DFT results

At the GGA-PBEsol level, chalcopyrite ZnSnSb2(110) surface (thickness t = 6.7 Å) shows an average nearest-neighbor distance of 2.674 Å, a separation of the film's two opposite outermost atomic planes of 4.992 Å and a shortest interatomic distance of 2.619 Å.
According to GGA-PBEsol, a (110) film of FeAl (about 8 Å thick, with Co for the outermost Al) has a work function φ of 5.0 eV.